DFT results

r²SCAN+rVV10 predicts that CaMg5Sb4 (space group P-3m1) has an electric field gradient Vzz at Ca of -0.04 ×10²¹ V/m², a (Vxx − Vyy)/Vzz at the Ca site of 0.00, an abs(CQ) for Ca of 0.039 MHz and a frequency of the uppermost Ca NQR line of 0.008 MHz.
r²SCAN predicts that Ca2NiIrN2 (space group Pmmm) has a magnetization M of 0.0 Bohr magnetons per atom.
r²SCAN gives Tl2PbNb2O7 (space group C2/m) a r2SCAN band gap without spin-orbit coupling of 1.85 eV.
r²SCAN gives Mg2Rh3In (space group Cmmm) a spectral extent of optical hyperbolicity of 0.00 eV and a mean imaginary part of the interband dielectric function from 800 to 2500 nm of 20.
r²SCAN gives Sc3Mg12Zr (space group P4/mmm) an electric field gradient Vzz at Zr of -7.72 ×10²¹ V/m², a (Vxx − Vyy)/Vzz at the Zr site of 0.00, an abs(CQ) for Zr of 32.8 MHz and a frequency of the uppermost Zr NQR line of 9.85 MHz.
r²SCAN+U gives Bi2InCrO6 (space group P21/c) an electron band mass of 0.69 m0.
r²SCAN+rVV10 predicts that Y3GeTe2 (space group C2/c) has an unscreened Drude plasma energy of 3.58 eV, a minimum unscreened plasma energy over polarizations of 3.31 eV, a ħω of the lowest plasmon of 1.09 eV, a transparency window width above the plasmon energy of 0.00 eV, an opaque-surface solar absorptance α_sol of 63 % and a luminous transmittance of a 10 nm thick film of 44 %.
r²SCAN predicts that Cu4SnP10 (space group R3m) has an average Cu Bader charge of 0.24 e, an average Sn Bader charge of 0.70 e and an average P Bader charge of -0.17 e.
r²SCAN+rVV10 predicts that KCuBr3 (space group P21/c) has an E_above_hull of 0.0 meV per atom, a cohesive energy per atom of 2.95 eV/atom and a density of 4.18 g/cc.
r²SCAN gives PtCu2Al6 (space group Immm) an electric field gradient Vzz at Cu of -0.24 ×10²¹ V/m², a (Vxx − Vyy)/Vzz at the Cu site of 0.05, an abs(CQ) for Cu of 1.27 MHz and a frequency of the uppermost Cu NQR line of 0.635 MHz.
HSE gives KCuCl2F (space group I4/mcm) a calculated smallest direct gap of 3.26 eV.
r²SCAN gives MoNi2Rh (space group I-4m2) a Mo 4d PDOS at EF (states/eV/Mo atom) of 1.01, a Ni 3d PDOS at EF (states/eV/Ni atom) of 0.67 and a Rh 4d PDOS at EF (states/eV/Rh atom) of 0.51.
r²SCAN predicts that MnAlGe (space group Pnma) has an enthalpy of formation of -0.1 eV/atom.
r²SCAN+rVV10 gives RbUSeS (space group R3m) a calculated band gap Eg of the nonmetallic spin channel of 3.08 eV.
r²SCAN gives Sc6PdAu5 (space group Cmmm) an Im ε_inter at ħω = 3 eV of 7.1 and an Im ε_inter at ħω = 5 eV of 9.2.
r²SCAN gives MnInCrSe3 (space group Cmcm) a μ0M of 0.13 T and a degree of spin polarisation at the Fermi energy of 22 %.
r²SCAN gives Rh3ZnGa2 (space group P4/mmm) a per-atom electron population of the occupied Ga(4p) states of 2.1 and a gallium 4p band centre (filled states only, Fermi level at zero) of -4.48 eV.
r²SCAN predicts that Y3CuSn3 (space group C2/m) has a per-atom electron population of the occupied Y(4d) states of 2.1, an yttrium 4d band centre (filled states only, Fermi level at zero) of -2.01 eV, a per-atom electron population of the occupied Cu(3d) states of 9.7, a copper 3d band centre (filled states only, Fermi level at zero) of -3.40 eV, a per-atom electron population of the occupied Sn(5s) states of 1.4 and a tin 5s band centre (filled states only, Fermi level at zero) of -7.80 eV.
HSE gives K2PbCd2Te4 (space group C2/m) a calculated smallest direct gap of 2.04 eV, a calculated band gap including spin-orbit coupling of 1.56 eV and a calculated lowest direct energy gap with spin–orbit effects of 1.74 eV.
r²SCAN predicts that Ba2Mg12Zn7 (space group P-6) has a DOS at the Fermi level of 0.41 per eV per atom.
r²SCAN+SOC gives Ca3UO6 (space group P21/c) a VB spin splitting of 0.00 meV, an α (VB spin splitting) of 0.00 eV Å, a spin-splitting energy ΔE (CB) of 0.00 meV and a spin-splitting coefficient αCB of 0.00 eV Å.
r²SCAN+rVV10 predicts that RbMg4AsP2 (space group P4/mmm) has an electron band mass of 0.39 m0.
r²SCAN+rVV10 shifted to the HSE06 gap predicts that CsKAgP (space group P21/m) has a RI at 589 nm (vibration direction 35° from a) of 2.55, a principal refractive index at 589 nm (axis inclined 52° to c) of 3.08 and a refractive index along the b axis at 589 nm of 3.84.
r²SCAN shifted to the HSE06 gap+SOC gives K2ZrI6 (space group R-3) a refractive index n (λ → ∞) of 2.13, a high-frequency dielectric constant of 4.55, an optical constant n at 589 nm of 2.37, a birefringence Δn at long wavelengths of 0.023, a birefringence at a wavelength of 589 nm of 0.073 and a direct absorption onset at α = 1 μm⁻¹ of 2.49 eV.